DFT results

HISS predicts that a regular Si-N bond near the interface of nitrided SiO2 on the polar faces of 4H-SiC (0.3 Å into the amorphous SiO2 from interface 1, the Si face, (0001), of 4H-SiC against nitrided SiO2, total charge 0, reaction: Si-N + HF → Si-F + H-N) (remark: one path at one site in one model; an end point may not be fully relaxed; more than one step, with one saddle converged; not checked against measurements) has a relative energy of the transition state (zero: separated neutral site and HF gas molecule) of 1.93 eV.